First-principles data

compound; system; functional; remark; result
Si(100)-(2×1), with one H on each dimer atom; etch step Cl2(g) → Cl (on its neighbour Si) + Cl (on the site's own Si), with the surface's Si-Si (the named bond) parted (the first reaction of Cl2 near the Si-Si dimer bond of (*Si)2(*SiH)SiH), 1.18 nm² cell; transition-state theory on rev-vdW-DF2//r2SCAN+rVV10; "r2SCAN+rVV10 missed its lab check on barriers; another bond may react more easily"; "log10 of the gas-surface reaction rate per open site in s⁻¹ at 1 Torr and 25 °C, gas phase as the initial state 2.4; log10 of the gas-surface reaction rate per open site in s⁻¹ at 1 Torr and 250 °C, gas phase as the initial state 2.6; log10 of the gas-surface reaction rate per open site in s⁻¹ at 1 Torr and 600 °C, gas phase as the initial state 2.9; log10 of the unimolecular rate constant in s⁻¹ at 25 °C, adsorbed state to transition state 9.1; log10 of the unimolecular rate constant in s⁻¹ at 250 °C, adsorbed state to transition state 10.3"
amorphous SiO2 surface with a coverage of 4.1 OH/nm²; "etch step (*O)2SiCl2 + HCl(g) → (*O)SiCl3 + *OH (HCl breaking the Si-O back bond; once the site has reacted with 1 HCl), at the Si that starts bonded to O at 1.60, O at 1.61, Cl at 2.03 and Cl at 2.04 Å, whose 1.61 Å bond breaks, 1.45 nm² cell"; transition-state theory on rev-vdW-DF2//r2SCAN+rVV10; "r2SCAN+rVV10 missed its lab check on barriers; one patch of a glass that a learned potential made; one site of one small amorphous model; the surface is metastable, as it has a lower form"; "log10 of the elementary-step rate per free surface site in s⁻¹ from the gas at p = 1 Torr and T = 25 °C -13.5; log10 of the elementary-step rate per free surface site in s⁻¹ from the gas at p = 1 Torr and T = 250 °C -6.8; log10 of the elementary-step rate per free surface site in s⁻¹ from the gas at p = 1 Torr and T = 600 °C -3.2; common logarithm of the rate coefficient in s⁻¹ for crossing the barrier from the adsorbed state at 25 °C -9.9; common logarithm of the rate coefficient in s⁻¹ for crossing the barrier from the adsorbed state at 250 °C -0.7; common logarithm of the rate coefficient in s⁻¹ for crossing the barrier from the adsorbed state at 600 °C 4.2"
2×1-reconstructed clean Ge(001) surface at −1.5% biaxial in-plane strain; "reaction SiHCl3(g) → SiHCl2* + Cl* (dissociative adsorption; the two halves go to the two atoms of one dimer) at whichever two nearby dimer atoms give the lowest path (bare Ge and bare Ge), 2.48 nm² cell"; transition-state theory on r2SCAN+rVV10; this method missed its lab check on barriers; "common logarithm of the barrier-crossing frequency per free site, in s⁻¹, from the gas at 1 Torr and 300 °C 0.5; common logarithm of the barrier-crossing frequency per free site, in s⁻¹, from the gas at 1 Torr and 400 °C 0.6; common logarithm of the barrier-crossing frequency per free site, in s⁻¹, from the gas at 1 Torr and 500 °C 0.6; log10 of the rate coefficient in s⁻¹ for crossing the barrier out of the adsorbed state at 300 °C 8.5; log10 of the rate coefficient in s⁻¹ for crossing the barrier out of the adsorbed state at 400 °C 9.0; log10 of the rate coefficient in s⁻¹ for crossing the barrier out of the adsorbed state at 500 °C 9.3"
amorphous Si3N4 with 4.3 NH2 and 4.3 NH per nm²; etch step (*N)3Si(NH2) + H2O(g) → (*N)2Si(NH2)(OH) + *NH (H2O breaking the Si-N back bond), at the Si that starts bonded to N at 1.72, N at 1.75, N at 1.77 and N at 1.77 Å, whose 1.77 Å bond breaks, 1.16 nm² cell; transition-state theory on r2SCAN+rVV10; "this method missed its lab check on barriers; a lower path may exist; its edge-sharing tetrahedra may be unusually reactive; one patch of a glass that a learned potential made; one site of one small amorphous model; the surface is metastable, as it has a lower form"; "log10 of the elementary-step rate per free surface site in s⁻¹ from the gas at p = 1 Torr and T = 250 °C -14.6; log10 of the elementary-step rate per free surface site in s⁻¹ from the gas at p = 1 Torr and T = 600 °C -8.2; common logarithm of the rate coefficient in s⁻¹ for crossing the barrier from the adsorbed state at 25 °C -26.9; common logarithm of the rate coefficient in s⁻¹ for crossing the barrier from the adsorbed state at 250 °C -10.3; common logarithm of the rate coefficient in s⁻¹ for crossing the barrier from the adsorbed state at 600 °C -1.5"
fluorinated β-Ga2O3(010), with 11.6 F per nm²; ligand transfer F* + GeCl4 → Cl* + GeFCl3, which hands Cl to a top Ga atom (originally bonded to 3 F and 2 O), 1.37 nm² cell; transition-state theory on rev-vdW-DF2//r2SCAN+rVV10; "r2SCAN+rVV10 missed its lab check on barriers; the products lie above the transition state; the surface is metastable, as it has a lower form"; "log10 of the gas-surface reaction rate per open site in s⁻¹ at 1 Torr and 150 °C, gas phase as the initial state 1.0; log10 of the gas-surface reaction rate per open site in s⁻¹ at 1 Torr and 250 °C, gas phase as the initial state 0.9; log10 of the gas-surface reaction rate per open site in s⁻¹ at 1 Torr and 350 °C, gas phase as the initial state 0.8; log10 of the unimolecular rate constant in s⁻¹ at 150 °C, adsorbed state to transition state 6.9; log10 of the unimolecular rate constant in s⁻¹ at 250 °C, adsorbed state to transition state 7.9; log10 of the unimolecular rate constant in s⁻¹ at 350 °C, adsorbed state to transition state 8.7"
Si0.5Ge0.5(100)-(2×1), with one Cl on each dimer atom; etch step (*Ge)(*GeCl)(*Si)SiCl + HCl(g) → (*Ge)(*Si)SiCl2 + *GeHCl (HCl breaking the Si-Ge dimer bond), 1.22 nm² cell; transition-state theory on HSE06-D3(BJ)//r2SCAN+rVV10; "r2SCAN+rVV10 missed its lab check on barriers; one random arrangement of the alloy"; "log10 of the gas-surface reaction rate per open site in s⁻¹ at 1 Torr and 25 °C, gas phase as the initial state -23.1; log10 of the gas-surface reaction rate per open site in s⁻¹ at 1 Torr and 250 °C, gas phase as the initial state -11.9; log10 of the gas-surface reaction rate per open site in s⁻¹ at 1 Torr and 600 °C, gas phase as the initial state -5.8; log10 of the unimolecular rate constant in s⁻¹ at 25 °C, adsorbed state to transition state -16.8; log10 of the unimolecular rate constant in s⁻¹ at 250 °C, adsorbed state to transition state -4.6"
bare (0001) surface of α-Al2O3; etch step CH3F(g) → CH3 (on 1 O) + F (on 1 Al) (CH3F breaking its C-F bond), 1.37 nm² cell; transition-state theory on rev-vdW-DF2//r2SCAN+rVV10; not checked against measurements; "log10 of the gas-surface reaction rate per open site in s⁻¹ at 1 Torr and 250 °C, gas phase as the initial state 0.0; log10 of the gas-surface reaction rate per open site in s⁻¹ at 1 Torr and 600 °C, gas phase as the initial state 1.0; log10 of the unimolecular rate constant in s⁻¹ at 25 °C, adsorbed state to transition state -4.7; log10 of the unimolecular rate constant in s⁻¹ at 250 °C, adsorbed state to transition state 2.8; log10 of the unimolecular rate constant in s⁻¹ at 600 °C, adsorbed state to transition state 6.9"
clean Si0.25Ge0.75(001)-2×1, strained to the lattice of Si (−3.0%); reaction SiH2Cl2(g) → SiHCl2* + H* (dissociative adsorption) at the two atoms of one dimer (bare Si and bare Si), 2.36 nm² cell; transition-state theory on HSE06-D3(BJ)//r2SCAN+rVV10; "r2SCAN+rVV10 missed its lab check on barriers; one random arrangement of the alloy"; "common logarithm of the barrier-crossing frequency per free site, in s⁻¹, from the gas at 1 Torr and 300 °C 3.5; common logarithm of the barrier-crossing frequency per free site, in s⁻¹, from the gas at 1 Torr and 400 °C 3.2; common logarithm of the barrier-crossing frequency per free site, in s⁻¹, from the gas at 1 Torr and 500 °C 3.0; log10 of the rate coefficient in s⁻¹ for crossing the barrier out of the adsorbed state at 300 °C 10.3; log10 of the rate coefficient in s⁻¹ for crossing the barrier out of the adsorbed state at 400 °C 10.6; log10 of the rate coefficient in s⁻¹ for crossing the barrier out of the adsorbed state at 500 °C 10.7"